* SrNiO3 (space group Pm-3m): DFT (r2SCAN) (remark: doubtful) net magnetic moment μ 0.2 μB per atom
* B35 FeGe, uniaxial [1-100] strain of -3.6%: PBEsol+SOC net magnetic moment μ 0.7 μB per atom; vs measured: unstrained FeGe (B20, P213): saturation moment per atom = 0.5 μB (bulk, field-saturated helimagnet)
* PtNi2Co3 (space group P4/mmm), using the PtNi2Al3 cell parameters: hybrid DFT (HSE06) (remark: doubtful: the run may have ended in a false, metastable or unconverged electronic or spin state) net magnetic moment μ 1.4 μB per atom
* Cr3Ga (space group Fm-3m): AM05+SOC net magnetic moment μ 0.7 μB per atom
* Pt3Ni2Ag (space group P4/mmm): DFT (PBEsol) net magnetic moment μ 0.4 μB per atom
* Cs2MoOBr5 (space group I4mm), using the Cs2MoOCl5 cell parameters: hybrid DFT (HSE06) net magnetic moment μ 0.1 μB per atom
* RhAuAg4 (space group Pmmm): PBEsol+SOC net magnetic moment μ 0.1 μB per atom
* CoPt2Ni2 (space group I4mm): hybrid DFT (HSE06) net magnetic moment μ 1.0 μB per atom